DFT results

Within r²SCAN, Ba2Pd2Ga3 (space group C2/m, #12) is found to have a Fermi-level density of states of 0.50 per eV per atom.
Y2ZnSb (space group Amm2, #38) was studied in r2SCAN+rVV10, where its Fermi-level density of states equals 0.62 per eV per atom.
SrNiSi (space group Pnma, #62) was studied in r²SCAN, where its Fermi-level density of states equals 0.52 per eV per atom.
Within r²SCAN, Mg4Pd7Pt (space group P-1, #2) is found to have a Fermi-level density of states of 0.41 per eV per atom.